Within r²SCAN+rVV10, the band of the C-H stretch of CH2 bonded to C and N (the lower in wavenumber of 2 such; one mode per cell) at the reacting site before the step O-Hf(NEtMe)(OH)2* + H2O → O-Hf(OH)3* + HNEtMe (earlier: Hf(NEtMe)4 binds at O-H and loses NEtMe as HNEtMe, then H2O replaces the grafted group's NEtMe with OH, releasing HNEtMe (twice)) on α-cristobalite SiO2(101) surface with 4.9 single silanol groups per nm² (lateral cell size 1.6 nm²) is found to have a mean length of the stretching bonds of 1.101 Å and a Cartesian force constant between the bond's two atoms (along the bond) of 27.3 eV/Å².